r2SCAN gives ScY3O6 in R-3 an aa component of the lattice thermal conductivity tensor at 300 K (BTE with r2SCAN force constants) of 12.61 W m⁻¹ K⁻¹, a lattice thermal conductivity along the b axis at 300 K (BTE, r2SCAN) of 12.61 W m⁻¹ K⁻¹, a c-axis phonon thermal conductivity κph at T = 300 K (Boltzmann transport equation, r²SCAN meta-GGA) of 11.51 W m⁻¹ K⁻¹, a mean free path above which phonons carry half of the heat at 300 K (Boltzmann transport, r²SCAN) of 92.8 nm, an average lattice thermal conductivity κL at 300 K without isotope scattering (Boltzmann transport equation, r2SCAN) of 12.25 W m⁻¹ K⁻¹ and a fractional four-phonon contribution to the inverse lifetime of heat-carrying phonons at 300 K from Boltzmann transport theory at the r2SCAN level of 2.1 %.